Calculated properties

ZnHg4S4Se (P1) | Stillinger-Weber (force field) | lowest optical phonon frequency at Γ (imaginary shown as negative) 70.67 cm⁻¹
Sr2Sc2O5 (P4/mmm, tetragonal), under uniaxial strain of -2% in the [100] direction | LDA | effective mass of electrons 0.75 m_e
Rh3Pt4 (Immm, orthorhombic) | PBEsol | calculated E_gap 0.00 eV
MoPd3 (P63/mmc) | PBEsol | average volume per atom 14.6 Å³ per atom